First-principles data

rev-vdW-DF2 run on (CH3)2NNH2 adsorbed on Ru(0001) precovered with 2.5 acac per nm², 1.59 nm² cell, acac: acetylacetonate (remark: this method missed its lab check on clean surfaces; the clean surface's cell may differ in width) finished: E_ads − E_ads(clean surface), positive if weaker = 0.78 eV